Mg3Ti2Al18 (space group Fd-3m) | r²SCAN | interband contribution to ε_2 at 3 eV 20 | interband contribution to ε_2 at 5 eV 5.6
Ba5InI4 (space group I4/m, tetragonal) | r²SCAN+rVV10 | interband contribution to ε_2 at 0.5 eV 25 | interband contribution to ε_2 at 0.75 eV 16 | interband contribution to ε_2 at 1 eV 12 | interband contribution to ε_2 at 1.25 eV 8.9 | interband contribution to ε_2 at 1.5 eV 6.3 | interband contribution to ε_2 at 2 eV 5.1
La2RhPt4Sn3 (space group P-4m2) | r²SCAN | interband contribution to ε_2 at 0.5 eV 85 | interband contribution to ε_2 at 0.75 eV 49 | interband contribution to ε_2 at 1 eV 35 | interband contribution to ε_2 at 1.25 eV 26 | interband contribution to ε_2 at 1.5 eV 22 | interband contribution to ε_2 at 2 eV 15
NiPdCu2 (space group P4/mmm, tetragonal) | r²SCAN | interband contribution to ε_2 at 3 eV 10 | interband contribution to ε_2 at 5 eV 5.0
Dy3Ir3Ga8 (space group Immm) | r²SCAN | interband contribution to ε_2 at 0.5 eV 54 | interband contribution to ε_2 at 0.75 eV 33 | interband contribution to ε_2 at 1 eV 34 | interband contribution to ε_2 at 1.25 eV 25 | interband contribution to ε_2 at 1.5 eV 20 | interband contribution to ε_2 at 2 eV 20
Ca2Mg5Zn2Al (space group P4/mbm, tetragonal) | r²SCAN | interband contribution to ε_2 at 0.5 eV 152 | interband contribution to ε_2 at 0.75 eV 77 | interband contribution to ε_2 at 1 eV 45 | interband contribution to ε_2 at 1.25 eV 27 | interband contribution to ε_2 at 1.5 eV 19 | interband contribution to ε_2 at 2 eV 8.8
Rh8Pt3 (space group C2/m, monoclinic) | r²SCAN | interband contribution to ε_2 at 3 eV 15 | interband contribution to ε_2 at 5 eV 3.9
TaPd4Pt (space group C2/m, monoclinic) | r²SCAN | interband contribution to ε_2 at 3 eV 20 | interband contribution to ε_2 at 5 eV 7.8
MgAu5Ge (space group P4/mmm) | r²SCAN | interband contribution to ε_2 at 3 eV 7.7 | interband contribution to ε_2 at 5 eV 4.3
LaRhIrSnP (space group P4/nmm, tetragonal) | r²SCAN | interband contribution to ε_2 at 0.5 eV 20 | interband contribution to ε_2 at 0.75 eV 34 | interband contribution to ε_2 at 1 eV 23 | interband contribution to ε_2 at 1.25 eV 21 | interband contribution to ε_2 at 1.5 eV 21 | interband contribution to ε_2 at 2 eV 14
HfNbP (space group Pnma) | r²SCAN | interband contribution to ε_2 at 3 eV 15 | interband contribution to ε_2 at 5 eV 12
Sc5RuAl2 (space group Pbam, orthorhombic) | r²SCAN | interband contribution to ε_2 at 0.5 eV 62 | interband contribution to ε_2 at 0.75 eV 44 | interband contribution to ε_2 at 1 eV 33 | interband contribution to ε_2 at 1.25 eV 29 | interband contribution to ε_2 at 1.5 eV 26 | interband contribution to ε_2 at 2 eV 19
Ba3Au4Si4 (space group C2/m, monoclinic) | r²SCAN | interband contribution to ε_2 at 3 eV 8.1 | interband contribution to ε_2 at 5 eV 7.0
Ca7Pt2Ag2 (space group Imm2, orthorhombic) | r²SCAN | interband contribution to ε_2 at 3 eV 4.5 | interband contribution to ε_2 at 5 eV 3.8
La2Re3B7 (space group Pcca, orthorhombic) | r²SCAN | interband contribution to ε_2 at 0.5 eV 35 | interband contribution to ε_2 at 0.75 eV 31 | interband contribution to ε_2 at 1 eV 27 | interband contribution to ε_2 at 1.25 eV 26 | interband contribution to ε_2 at 1.5 eV 25 | interband contribution to ε_2 at 2 eV 22
La3IrSn3Ge2 (space group P-62m, hexagonal) | r²SCAN | interband contribution to ε_2 at 3 eV 16 | interband contribution to ε_2 at 5 eV 8.4
AgCo2Se4 (space group Fd-3m, cubic) | r²SCAN | interband contribution to ε_2 at 0.5 eV 18 | interband contribution to ε_2 at 0.75 eV 28 | interband contribution to ε_2 at 1 eV 10 | interband contribution to ε_2 at 1.25 eV 13 | interband contribution to ε_2 at 1.5 eV 17 | interband contribution to ε_2 at 2 eV 16
Ta2Ru5B2P (space group P4/mbm) | r²SCAN | interband contribution to ε_2 at 0.5 eV 15 | interband contribution to ε_2 at 0.75 eV 6.8 | interband contribution to ε_2 at 1 eV 15 | interband contribution to ε_2 at 1.25 eV 21 | interband contribution to ε_2 at 1.5 eV 21 | interband contribution to ε_2 at 2 eV 25
Am2Bi (space group I4/mmm, tetragonal) | r²SCAN+rVV10 | interband contribution to ε_2 at 0.5 eV 39 | interband contribution to ε_2 at 0.75 eV 31 | interband contribution to ε_2 at 1 eV 17 | interband contribution to ε_2 at 1.25 eV 12 | interband contribution to ε_2 at 1.5 eV 10 | interband contribution to ε_2 at 2 eV 8.3
Ca2NiAl3 (space group P6_3/mmc, hexagonal) | r²SCAN | interband contribution to ε_2 at 0.5 eV 41 | interband contribution to ε_2 at 0.75 eV 38 | interband contribution to ε_2 at 1 eV 30 | interband contribution to ε_2 at 1.25 eV 30 | interband contribution to ε_2 at 1.5 eV 27 | interband contribution to ε_2 at 2 eV 20
Ti2PdCu (space group I4/mmm, tetragonal) | r²SCAN | interband contribution to ε_2 at 3 eV 13 | interband contribution to ε_2 at 5 eV 9.4
Ti2RhZn (space group P4/mmm, tetragonal) | r²SCAN | interband contribution to ε_2 at 0.5 eV 22 | interband contribution to ε_2 at 0.75 eV 38 | interband contribution to ε_2 at 1 eV 47 | interband contribution to ε_2 at 1.25 eV 36 | interband contribution to ε_2 at 1.5 eV 32 | interband contribution to ε_2 at 2 eV 20
Sr2Rh3ZnSn4 (space group P-4m2, tetragonal) | r²SCAN | interband contribution to ε_2 at 0.5 eV 75 | interband contribution to ε_2 at 0.75 eV 41 | interband contribution to ε_2 at 1 eV 28 | interband contribution to ε_2 at 1.25 eV 21 | interband contribution to ε_2 at 1.5 eV 13 | interband contribution to ε_2 at 2 eV 11
Ti5Re4Rh (space group P4/mmm) | r²SCAN | interband contribution to ε_2 at 3 eV 18 | interband contribution to ε_2 at 5 eV 15